Calculated properties

LuCd2 (P6/mmm) was studied in r2SCAN, where its bulk elastic modulus equals 66 GPa. Sc4OsBrCl3 (P-1) was studied in HSEsol, where its magnetization M equals 0.00 μB per atom.